According to r2SCAN+rVV10, lone magnesium atom on a free-standing one-layer 1T-SnS₂ membrane with one missing S atom in the top face (remark: this method missed its lab check; a lower state that displaces an atom of the sheet isn't counted) has a binding strength at the deepest site, measured from the isolated atom (positive if bound) of 3.95 eV, an energy relative to bulk Mg at its deepest site of -2.14 eV and an energy relative to an adatom on the pristine sheet at its deepest site of -1.61 eV.
According to HSE06 on r2SCAN geometries, an O atom (bonded to 3 In at 2.11 to 2.14 Å) in amorphous oxide with a metal composition of In:Ga:Zn = 5:1:3 (defect-free quenched configuration #2) (remark: such values missed their lab check; a learned potential made the glass) has a C_Q(¹⁷O) of 4.98 MHz.
At the ωB97X-D3(BJ) level, gaseous GeF4(thf) (name: tetrafluoro(tetrahydrofuran)germanium) shows a stockholder (Hirshfeld) charge on Ge of 0.65 e, a Hirshfeld q_min(F) of -0.25 e, a maximum Hirshfeld partial charge among the F atoms of -0.23 e and a Hirshfeld charge on the tetrahydrofuran ligand of 0.27 e.
According to r2SCAN+rVV10, the etch step *Al + *NH2 + HI(g) → *Al-I + NH3(g) (HI turning NH2 into NH3) on AlN(0001), with NH2 on three in four of the top Al atoms and NH3 on the rest (1.00 nm² cell) (remark: not checked against measurements; the polar slab has an unscreened field) has a net energy change from separated reactants to separated products at the best site located of -0.31 eV and a ΔE (separated reactants → adsorbed products) of -0.28 eV.
According to HSE06 (relaxed in HSE06), one N atom replacing one O atom in amorphous In-Ga-Zn oxide (In:Ga:Zn atomic ratio 3:1:2) (threefold O site in the pristine host with Ga at 1.80 Å and In at 2.07 and 2.24 Å, EF = EC, ½N₂ and ½O₂ as references) (remark: a learned potential made the glass; not checked against measurements, and a related check on crystals missed; one site in one model) has an E_form, charge state +1 of 4.76 eV, an E_form, charge state 0 of 4.62 eV and an E_form, charge state -1 of 4.06 eV.
According to r2SCAN+rVV10, a surface Hf atom (bonded to 6 O, and to N of the adsorbate; 1.8 Å below the adsorbate-free surface's top heavy atom; one of 2 alike) beside the adsorbed product of the step O-Hf(NMe2)3* + H2O → O-Hf(NMe2)2(OH)* + HNMe2 (earlier: Hf(NMe2)4 binds at O-H and loses NMe2 as HNMe2) on hydroxylated monoclinic HfO2(-111), with 2.3 terminal OH and 2.3 bridging OH per nm² (coverage 0.76 per nm²) (remark: the product may have lower forms) has a Hf-O bond length (min) of 2.08 angstrom, a max. Hf-O bond distance of 2.28 angstrom and a surface–adsorbate Hf–N bond length of 2.37 angstrom.
According to transition-state theory on r2SCAN+rVV10, the reaction B-N + H2 → B-H + H-N of one molecule with one B-N bond in amorphous Si₂₈B₂₄N₅₄C₈H₁₀ cell representing SiBCN with 8 at.% H (at one 1.44 Å bond picked for a low product, with the attacked B bonded to 2 N and 1 C, and the leaving N to 1 H and 2 B at angles of 104° and 114° to the bond) (remark: not checked against measurements; the glass is a bond-switching model; a higher saddle may lie on the way; no tunnelling or back reaction) has a pre-exponential factor including the ZPE term at 25 °C (log10 of the value in s⁻¹) of 11.4, a pre-exponential factor including the ZPE term at 400 °C (log10 of the value in s⁻¹) of 11.6 and a pre-exponential factor including the ZPE term at 900 °C (log10 of the value in s⁻¹) of 11.5.
At the DD-PBE0 on HSE06 geometries level, Sb on Si's site next to a vacancy of Si in diamond cubic Si [Fd-3m] (charge 0, spin 1/2, about Cs symmetry, nucleus: Si with 4 Si at 2.36 Å, 3.83 Å from the atom with the most spin) (remark: the ground state is unsure; the isotropic part lacks core polarization) shows an isotropic part of the ²⁹Si hyperfine tensor of -24.7 MHz and a ²⁹Si dipolar hyperfine coupling T (A∥ = a_iso + 2T) of -4.87 MHz.